{"formula": "orthorhombic SnInAl2Cu2Sc2", "sg": "Cmmm, orthorhombic", "case": "+2.25% (100) biaxial strain", "xc": "r2SCAN+SOC", "DOS within ~0.2 eV of EF [states/eV per atom]": 0.416}
{"formula": "cubic Cd6W", "sg": "Fm-3m, cubic", "xc": "OFR2", "DOS within ~0.2 eV of EF [states/eV per atom]": 0.583}
{"formula": "tetragonal Ni2Pt2Co3Mn", "sg": "P-4m2, tetragonal", "xc": "r²SCAN", "DOS within ~0.2 eV of EF [states/eV per atom]": 0.576, "spin polarization near EF [%]": -51.57, "polycrystalline shear modulus in the Voigt-Reuss-Hill approximation [GPa]": 87.05, "Young's modulus E in the Hill approximation [GPa]": 229.1, "C11 [GPa]": 276.0, "C12 [GPa]": 167.9}
{"formula": "tetragonal ZnFeSc4", "sg": "P4/mmm, tetragonal", "xc": "r²SCAN", "remark": "doubtful: the average over energy may be far from the value at the Fermi level itself, and can even change the other way", "DOS within ~0.2 eV of EF [states/eV per atom]": 0.825}
{"formula": "LaCoSiP", "sg": "P4/nmm", "xc": "r²SCAN", "DOS within ~0.2 eV of EF [states/eV per atom]": 0.409, "spin polarization near EF [%]": 21.21, "polycrystalline shear modulus in the Voigt-Reuss-Hill approximation [GPa]": 54.20, "Young's modulus E in the Hill approximation [GPa]": 137.0, "C11 [GPa]": 192.5, "C12 [GPa]": 56.70}
{"formula": "Hf5AlC2", "sg": "P-6m2", "xc": "vdW-DF2", "DOS within ~0.2 eV of EF [states/eV per atom]": 0.415}
{"formula": "NiFe3O6", "sg": "Cmmm", "xc": "r²SCAN", "remark": "not the ground state", "DOS within ~0.2 eV of EF [states/eV per atom]": 0.287}
{"formula": "monoclinic MoW2ZrC4", "sg": "C2/m, monoclinic", "xc": "GGA-PBEsol", "DOS within ~0.2 eV of EF [states/eV per atom]": 0.410}